r2SCAN+rVV10 predicts that CsHf2Zr2N5 in R-3m has a net magnetization of 0.00 μB per atom.
DFT (r2SCAN) predicts that a (110)-oriented RhPb2 surface in No. 140 has a vacuum work function of 4.02 eV.
DFT (r2SCAN) gives BeAl2SnN4 in No. 26 an E_form of -1.02 eV per atom.
HSE06 (on a learned potential's structures, which DFT didn't relax again where its forces were small, with any size correction from that potential's own relaxations, and in SCAN's lattice) predicts that SO3 in P212121 (ion: H, by: interstitial, directions: 3) has a HSE06 3D percolation barrier for interstitial H migration of 0.20 eV.
DFT (r2SCAN) gives Ta5W17GeSb in No. 99 an average volume per atom of 16.4 Å^3/atom.
DFT (r2SCAN) gives ordered Na4MgIn2Sn0.5Ge0.5Te0.5Se2S5.5 in No. 1 a compression modulus of 28 GPa.
DFT (r2SCAN) gives TaW10Mo3As in P4mm a net magnetization of 0.00 μB per atom.
DFT (r2SCAN) gives V4InB4 in No. 59 an E_form of -0.72 eV per atom.
a hydrogen-like model (on r2SCAN's band mass) predicts that a hafnium-on-tantalum substitution in Cu3TaSe2S2 in No. 31 (remark: a hydrogen-like estimate) has a distance of the deepest charge transition level from the closer band edge of 0.05 eV and an E_A − E_V of the dopant of 0.05 eV.
DFT (r2SCAN) gives BaCu2GeSe2S2 in No. 40 an E_form of -0.90 eV per atom.
r2SCAN+rVV10 gives rhombohedral InSe an E_form of -0.65 eV per atom. As measured, it has a formation enthalpy of -118 kJ/mol (rhombohedral, 298 K).
r2SCAN+rVV10 gives In3Te2 in No. 166 a net magnetization of 0.00 μB per atom.
DFT (PBEsol) gives Na2AgSbO4 in No. 13 an E_form of -1.37 eV per atom.
DFT (r2SCAN) predicts that a (210)-oriented Ti5Si4 surface in No. 92 has a vacuum work function of 4.06 eV.
DFT (r2SCAN) gives ordered CdSe0.2S0.8 in No. 87 a net magnetization of 0.00 μB per atom.
DFT (r2SCAN) gives a (001)-oriented KIn3Cr2V2Cl12 surface in No. 5 an E_vac − E_VBM of 4.85 eV.
DFT (r2SCAN) gives YScNb18V18C38 in R-3 a ρ of 6.75 g/cm3, an energy relative to the most stable decomposition products of 112 meV atom⁻¹, a cohesive energy of 7.06 eV per atom and a D(E_F) of 0.43 per eV per atom.
DFT (r2SCAN) gives MnGa in No. 62 a modulus of elasticity in shear of 52 GPa and a modulus of elasticity of 129 GPa.
hybrid DFT (HSE06) predicts that Rb4Tl2PbHg8CdS16 in No. 1 has a theoretical minimum direct energy gap of 2.44 eV.
hybrid DFT (HSE06) gives La3GdW6O23S in No. 1 a theoretical minimum direct energy gap of 3.78 eV.
r2SCAN+D4 gives V3Te3I in No. 156 an E_form of -0.61 eV per atom.
DFT (r2SCAN) predicts that Ta5CN4 in P-6m2 has a modulus of elasticity in shear of 244 GPa and a modulus of elasticity of 592 GPa.
DFT (r2SCAN) gives the (10-11) surface of La2OS in R-3m a vacuum work function of 2.36 eV.
DFT (r2SCAN) predicts that a (211)-oriented BaMg4Ga surface in No. 51 has a vacuum work function of 3.24 eV.
DFT (r2SCAN) gives Bi3O4F in I23 (remark: with most of the surface rearranged) a Wulff-averaged surface energy of 0.51 J/m², an ECS flatness of 1, an equilibrium crystal shape (ECS) elongation of 1, an equilibrium crystal shape (ECS) sphericity Ψ of 0.95 and an E_f of a 5 nm nanoparticle of -1.460 eV per atom.
G0W0@r2SCAN (with r2SCAN's spin-orbit coupling added) predicts that Nb2Te3SeI4 in No. 1 has a theoretical E_g^dir (G0W0+SOC) of 1.53 eV and a theoretical G0W0+SOC direct–fundamental gap difference of 0.06 eV.
DFT (r2SCAN) gives Co4Ni16OsPt19 in No. 82 an average volume per atom of 13.2 Å^3/atom.
r2SCAN+rVV10 predicts that Mg3SiTe in No. 166 has a net magnetization of 0.00 μB per atom.
r2SCAN+U ΔSCF, scaled to measurement gives LaMg2PN4 in No. 152 a predicted lowest Ce³⁺ 4f → 5d excitation energy of 2.45 eV.
DFT (r2SCAN) gives SrLaZnSbO6 in No. 2 an E_form of -2.56 eV per atom.
hybrid DFT (HSE06) predicts that LuAlO3 in No. 206 has a theoretical electronic band gap of 6.22 eV.
r2SCAN+rVV10 predicts that a (001)-oriented Cs2BeI4 surface in No. 12 (remark: about 0.8 eV less on a face of like energy) has an electron affinity χ from a semilocal functional of 1.55 eV and a semilocal IP of 5.62 eV.